Cs3Li2I5 in Imm2; DFT (PBEsol); formation energy per atom: -1.58 eV per atom